Crystal & Symmetry & Case & Functional & Remark & Result \\
\hline
YSc4AlN6 & Pm & Pb substituting for Sc (site 4 of 4), 1 in 16 & GGA-PBEsol & doubtful: it relaxed to a cell whose proportions differ from the given one's by over 8% & substitution energy 6.92 eV \\
(110) orthorhombic SrYAgSSe$_{2}$ surface & Cmcm, orthorhombic & 11.8 Å thick film & r²SCAN & - & calculated smallest direct gap 2.155 eV \\
orthorhombic strontium magnesium germanide (SrMgGe) & Pnma, orthorhombic & (100) surface, 7.8 Å thick film & GGA-PBEsol & - & ionization energy 2.78 eV \\
(010) monoclinic intermetallic La$_{3}$Ni$_{4}$Ga$_{2}$ surface & C2/m, monoclinic & 8.4 Å thick film & r²SCAN & - & surface energy 1.22 J/m² \\
monoclinic AgAuP$_{2}$O$_{4}$ & Pm, monoclinic & - & r2SCAN+D3(BJ) & - & lattice constant a 5.289 Å; lattice constant b 2.732 Å; lattice constant c 16.39 Å; density 6.044 g/cm³; mean distance to the nearest neighbour 1.699 Å; β of the conventional cell 91.76 ° \\
cubic calcium tantalum oxide (Ca$_{2}$Ta$_{2}$O$_{7}$) & Fd$\bar{3}$m, cubic & Er$_\text{Ca}$, 1 out of 8 & GGA-PBEsol & - & substitution energy -0.22 eV \\
La5Cu4Zn & P4/mmm & (101) surface, 14.1 Å film & HSE & - & work function 3.22 eV \\
hexagonal barium silver silicide (BaAgSi) & P6$_{3}$/mmc, hexagonal & (11$\bar{2}$0) surface, 6.6 Å thick film & MS0 & doubtful: it includes the strain energy of another functional's geometry & surface energy 0.74 J/m² \\
(100) tetragonal Ag$_{2}$CdSiTe$_{4}$ surface & I$\bar{4}$2m, tetragonal & 12.5 Å thick film & MS-PBEl & - & calculated band gap 1.21 eV \\
TiAl2 & C2/m & Pb substituting for Ti, 1 in 18 & vdW-DF-C09 & doubtful: it includes the strain energy of another functional's geometry & substitution energy 3.43 eV \\
monoclinic intermetallic Co$_{6}$AgCu & C2/m, monoclinic & Fe$_\text{Co}$ (next to 2 Ag, 8 Co and 2 Cu), 1 out of 24 & GGA-PBEsol & - & substitution energy -0.11 eV \\
α-V$_{2}$O$_{5}$ & Pmmn, orthorhombic & Te$_\text{V}$, 1 out of 8 & PBEsol+DMFT & doubtful: differences from other cells or methods may come from unequal k-meshes, smearings or other settings & largest lasting moment of a d shell in the paramagnet 0.734 μB; largest instantaneous moment of a d shell 1.607 μB \\